r2SCAN meta-GGA gives cleavage along the (100) plane of cubic BN [F-43m] (cut between atomic planes 0.90 Å apart, with B outermost on one side and N on the other) (remark: may depend on the slab's thickness) a max. atomic magnetic moment (rigid cleavage, fully separated) of 0.23 Bohr magnetons.
DFT (PBEsol) predicts that decohesion at a (100) layer of silicon atoms substituting for iron in cubic Fe [Im-3m] (3.22 Si per nm² or 1 per 4 primitive cells of the plane, neutral cell, cut between atomic planes 1.39 Å apart) has a largest magnetic moment on any atom after rigid separation by 0.25 Å of 2.39 Bohr magnetons, a largest magnetic moment on any atom after rigid separation by 0.45 Å of 2.52 Bohr magnetons, a largest magnetic moment on any atom after rigid separation by 0.65 Å of 2.59 Bohr magnetons, a largest magnetic moment on any atom after rigid separation by 0.9 Å of 2.63 Bohr magnetons, a largest magnetic moment on any atom after rigid separation by 1.4 Å of 2.78 Bohr magnetons and a largest magnetic moment on any atom after rigid separation by 2.2 Å of 2.89 Bohr magnetons.
r2SCAN meta-GGA predicts that a freestanding nanowire (growth direction [0001], diameter 1.59 nm) of hexagonal CW [P-6m2] (54 atoms per repeat, as W27C27) (remark: magnetic here, unlike the bulk, perhaps spuriously; functionals differ widely on its moments) has a largest local magnetic moment on any atom of 0.36 Bohr magnetons, a minimum atomic magnetic moment m_min (negative when opposite to the largest moment) of -0.25 Bohr magnetons and a net total of the atom-resolved magnetic moments (54-atom cell) of 0.62 Bohr magnetons.
r2SCAN meta-GGA gives decohesion at a (100) layer of rhenium atoms substituting for molybdenum in cubic Mo [Im-3m] (2.52 Re per nm² or 1 per 4 primitive cells of the plane, neutral cell, cut between atomic planes 1.58 Å apart) (remark: r2SCAN probably overstates the clean faces' magnetism) a largest magnetic moment on any atom after rigid separation by 2.2 Å of 0.71 Bohr magnetons and a max. atomic magnetic moment (rigid cleavage, fully separated) of 0.74 Bohr magnetons.
r2SCAN meta-GGA predicts that cleavage on the (101) plane of Ti2N [P42/mnm] (anti-rutile-type structure, cut between atomic planes 1.05 Å apart, with Ti outermost on both sides) (remark: r2SCAN probably overstates the clean faces' magnetism) has a largest magnetic moment on any atom after rigid separation by 1.4 Å of 0.35 Bohr magnetons, a largest magnetic moment on any atom after rigid separation by 1.9 Å of 0.79 Bohr magnetons, a largest magnetic moment on any atom after rigid separation by 2.6 Å of 0.87 Bohr magnetons, a largest magnetic moment on any atom after rigid separation by 3.6 Å of 0.92 Bohr magnetons and a max. atomic magnetic moment (rigid cleavage, fully separated) of 0.95 Bohr magnetons.
RPBE on rescaled r²SCAN geometries gives a free-standing (100) slab, 0.23 nm thick, of cubic HfN [Fm-3m] (1 atomic layer) (remark: functionals differ widely on its moments) a largest local magnetic moment on any atom of 0.32 Bohr magnetons, a minimum atomic magnetic moment m_min (negative when opposite to the largest moment) of -0.03 Bohr magnetons and a net total of the atom-resolved magnetic moments (2-atom cell) of 0.29 Bohr magnetons.
RPBE on rescaled r²SCAN geometries gives a free-standing 0.18 nm thick (100) film of Mo3Si [Pm-3n] (1 atomic layer, both faces Mo/Si-terminated) (remark: partly reconstructed from the ideal cut; functionals differ widely on its moments) a largest local magnetic moment on any atom of 0.81 Bohr magnetons, a minimum atomic magnetic moment m_min (negative when opposite to the largest moment) of -0.81 Bohr magnetons and a net total of the atom-resolved magnetic moments (3-atom cell) of 0.00 Bohr magnetons.
RPBE on rescaled r²SCAN geometries gives a freestanding nanowire (growth direction [111], diameter 0.42 nm) of cubic AlMo3 [Pm-3n] (8 atoms per repeat, as Al2Mo6) (remark: partly reconstructed from the ideal cut) a largest local magnetic moment on any atom of 0.54 Bohr magnetons, a minimum atomic magnetic moment m_min (negative when opposite to the largest moment) of -0.21 Bohr magnetons and a net total of the atom-resolved magnetic moments (8-atom cell) of 1.38 Bohr magnetons.
r2SCAN meta-GGA predicts that cleavage along the (110) plane of tetragonal Al3Zr [I4/mmm] (D023 structure, a cut that shares one atomic plane's atoms between the two sides, with Al outermost on both sides) (remark: r2SCAN probably overstates the clean faces' magnetism; this cut was chosen for its relaxed work, and a flat one may break fewer bonds) has a largest magnetic moment on any atom after rigid separation by 2.6 Å of 0.14 Bohr magnetons, a largest magnetic moment on any atom after rigid separation by 3.6 Å of 0.16 Bohr magnetons and a max. atomic magnetic moment (rigid cleavage, fully separated) of 0.18 Bohr magnetons.
r²SCAN on rescaled PBEsol geometries predicts that a freestanding nanowire (growth direction [100], diameter 1 nm) of cubic Ni [Fm-3m] (26 atoms per repeat) (remark: a lower magnetic state may have been missed) has a largest local magnetic moment on any atom of 0.94 Bohr magnetons, a minimum atomic magnetic moment m_min (negative when opposite to the largest moment) of 0.72 Bohr magnetons and a net total of the atom-resolved magnetic moments (26-atom cell) of 21.12 Bohr magnetons.
RPBE on rescaled r²SCAN geometries predicts that a freestanding nanowire (growth direction [110], diameter 1.21 nm) of tetragonal Al3Ru2 [I4/mmm] (37 atoms per repeat, as Al22Ru15) (remark: functionals differ widely on its moments) has a largest local magnetic moment on any atom of 0.65 Bohr magnetons, a minimum atomic magnetic moment m_min (negative when opposite to the largest moment) of -0.01 Bohr magnetons and a net total of the atom-resolved magnetic moments (37-atom cell) of 1.08 Bohr magnetons.
RPBE on rescaled r²SCAN geometries predicts that a free-standing (110) slab, 1.14 nm thick, of tetragonal Si2W [I4/mmm] (5 atomic layers, with 5.6 F atoms/nm² adsorbed in an ordered layer on the top face) (remark: functionals differ widely on its moments) has a largest local magnetic moment on any atom of 0.00 Bohr magnetons.
RPBE on rescaled r²SCAN geometries gives a free-standing (112) slab, 1.13 nm thick, of tetragonal AsNb [I41md] (10 atomic layers, unlike faces with the top one Nb-terminated, with 3.2 Cl atoms/nm² adsorbed in an ordered layer on the top face) (remark: functionals differ widely on its moments; another spin state competes) a largest local magnetic moment on any atom of 0.46 Bohr magnetons, a minimum atomic magnetic moment m_min (negative when opposite to the largest moment) of -0.01 Bohr magnetons and a net total of the atom-resolved magnetic moments (21-atom cell) of 0.81 Bohr magnetons.